Calculated properties

LiAg₂PSe₄ (space group I4̄2m, No. 121) | rMGGAC (remark: doubtful) | electron effective mass 0.28 m_0
CaNiO₃ (100) surface (space group I4/mcm, No. 140), d_slab = 7.6 Å | GGA-PBEsol (remark: doubtful) | work function φ 6.00 eV